{"formula": "WSTe", "sg": "Pm", "case": "2D form, number of layers: 2", "xc": "r2SCAN+rVV10", "electronic density of states near the Fermi level (within about 0.2 eV) [states/eV per atom]": 0.229}
{"formula": "IrCu", "sg": "P-6m2", "case": "(11-20) slab, 8.0 Å thick layer", "xc": "PBE", "electronic density of states near the Fermi level (within about 0.2 eV) [states/eV per atom]": 1.106}
{"formula": "Pt2Ni", "sg": "P-3m1", "xc": "WC", "electronic density of states near the Fermi level (within about 0.2 eV) [states/eV per atom]": 1.557, "mean Fermi velocity ⟨vF⟩ [10⁵ m/s]": 3.374, "degree of spin polarisation around EF [%]": -47.05, "maximum local spin moment [Bohr magnetons]": 0.826}
{"formula": "CrB4", "sg": "Immm", "xc": "PBE", "electronic density of states near the Fermi level (within about 0.2 eV) [states/eV per atom]": 0.103}